Computed values

| formula | system | method | remark | E$_{vac}$ − E$_{CBM}$(bulk) at the positive polar face [eV] | E$_{ea}$ relative to the bulk conduction-band edge (negatively polarised face) [eV] |
|---|---|---|---|---|---|
| polar o-phase (Pca21) Hf$_{0.5}$Zr$_{0.5}$O$_2$ (011) film with 8 layers of metal ions and vacuum on both sides | P ∥ c, alternating Hf/Zr planes, ε$_{biaxial}$ = +1.5%, clean | HSE06 on r2SCAN+rVV10 geometries | not checked against measurements; it may have no barrier to the lower form; only metastable; the k-mesh can miss a band edge | 0.57 | 2.36 |